Calculated properties

r2SCAN run on TaSTe (R3m), sheet, 2 layers finished: density of states within about 0.2 eV of the Fermi level = 0.703 states/eV per atom
PBEsol run on hexagonal rhenium (0001) surface (P6_3/mmc), film 11.2 angstroms in thickness finished: density of states within about 0.2 eV of the Fermi level = 0.594 states/eV per atom
PW91 run on monoclinic SnGe (C2/m) finished: density of states within about 0.2 eV of the Fermi level = 0.458 states/eV per atom
r2SCAN run on NiH (Fm-3m) finished: density of states within about 0.2 eV of the Fermi level = 0.380 states/eV per atom, mean Fermi velocity = 4.414 10⁵ m/s
WC run on tetragonal MoGeSi (110) surface (I4mm), film 6.8 angstroms in thickness finished: density of states within about 0.2 eV of the Fermi level = 0.699 states/eV per atom
PBE run on tetragonal LaMnSi (100) surface (P4/nmm), film 8.0 angstroms in thickness finished: density of states within about 0.2 eV of the Fermi level = 1.051 states/eV per atom, spin polarisation near the Fermi level = -15.78 %, largest spin moment on one atom = 2.138 μB
PBE run on hexagonal CoFe (P-6m2) finished: density of states within about 0.2 eV of the Fermi level = 1.498 states/eV per atom, mean Fermi velocity = 2.254 10⁵ m/s, spin polarisation near the Fermi level = -68.97 %, largest spin moment on one atom = 2.450 μB; vs lab value: CoFe (Pm-3m): ordered moment 2.9 μB (for Fe, ordered alloy, neutron diffraction and magnetometer)
PBEsol run on A15 tungsten (111) surface, film 4.0 angstroms in thickness finished: density of states within about 0.2 eV of the Fermi level = 1.485 states/eV per atom
LDA run on monoclinic PtNiGeSi (010) surface (P2_1/m), film 5.3 angstroms in thickness (remark: doubtful: the cell's symmetry or starting geometry may have kept it from a lower structure) finished: density of states within about 0.2 eV of the Fermi level = 0.583 states/eV per atom
LDA run on tetragonal NbMo (I4_1/amd) finished: density of states within about 0.2 eV of the Fermi level = 0.601 states/eV per atom
LDA run on trigonal Ni2In3 (0001) surface (P-3m1), film 10.6 angstroms in thickness finished: density of states within about 0.2 eV of the Fermi level = 0.483 states/eV per atom
LDA run on NiAs-type SnCu (10-10) surface, film 7.1 angstroms in thickness finished: density of states within about 0.2 eV of the Fermi level = 0.504 states/eV per atom
LDA run on rhombohedral magnesium (R-3m) finished: density of states within about 0.2 eV of the Fermi level = 0.375 states/eV per atom
PBEsol run on orthorhombic VWN2 (100) surface (Imm2), film 7.0 angstroms in thickness finished: density of states within about 0.2 eV of the Fermi level = 0.522 states/eV per atom
PBEsol run on cubic yttrium hexaboride (Pm-3m) finished: density of states within about 0.2 eV of the Fermi level = 0.122 states/eV per atom
WC run on VMn (Pm-3m) finished: density of states within about 0.2 eV of the Fermi level = 0.372 states/eV per atom, mean Fermi velocity = 4.856 10⁵ m/s
PBEsol run on MoCo2B4, (001)-oriented film, approx. thickness 12 Å, Fe instead of the outermost Co finished: density of states within about 0.2 eV of the Fermi level = 0.351 states/eV per atom, spin polarisation near the Fermi level = -15.24 %, largest spin moment on one atom = 1.516 μB
PBE run on orthorhombic distrontium cuprate (001) surface (Immm), film 18.8 angstroms in thickness (remark: doubtful) finished: density of states within about 0.2 eV of the Fermi level = 0.113 states/eV per atom
revPBE run on orthorhombic TiRuO4 (010) surface (Cmmm), film 10.0 angstroms in thickness finished: density of states within about 0.2 eV of the Fermi level = 0.498 states/eV per atom, spin polarisation near the Fermi level = -23.19 %, largest spin moment on one atom = 1.079 μB
PBEsol run on monoclinic Ni3Sn2Bi2 (C2/m) finished: density of states within about 0.2 eV of the Fermi level = 0.456 states/eV per atom
revPBE run on AuSn2 (Fm-3m), (111) surface, 7.7 Å film finished: density of states within about 0.2 eV of the Fermi level = 0.475 states/eV per atom
PBE run on rhombohedral MnHgTe2 (11-20) surface (R3m), film 9.1 angstroms in thickness (remark: not the ground state; doubtful) finished: density of states within about 0.2 eV of the Fermi level = 0.057 states/eV per atom, spin polarisation near the Fermi level = -30.06 %
PBE run on RuPdNiSi6 (I4mm), (100) surface, 5.9 Å film finished: density of states within about 0.2 eV of the Fermi level = 0.406 states/eV per atom
rev-vdW-DF2 run on monoclinic TaSnS4 (P2/m), 2D sheet, 1 ML finished: density of states within about 0.2 eV of the Fermi level = 0.443 states/eV per atom